magnesium orthosilicate (Mg₂SiO₄) in I4₁/amd, tetragonal, point defect Ga(Si), 1 in 4 | PBE0 | calculated largest eigenvalue gap in the neighborhood of the Fermi level: 5.615 eV | calculated HOMO-LUMO gap: 0.000 eV | cell spin magnetic moment: 1 μ_B | largest atomic spin magnetic moment: 0.202 μ_B [experiment: undoped Mg2SiO4 (forsterite, Pnma): band gap = 8.8 eV (298 K, approximate value)]
TaNbCN in P3m1, trigonal | MS2 | density of electronic states g(E) within roughly 0.4 eV on either side of the Fermi level: 0.494 states/eV per atom
TiAl in Amm2 | GGA-PBE | average distance d_avg from Al to the 12 nearest atoms: 2.853 Å
Ge2BiSbTe5 in Cm, (010) surface, 9.3 Å film | HSE06@PBE (remark: doubtful: differences from other cells or methods may come from unequal k-meshes, smearings or other settings) | calculated Eg: 0.49 eV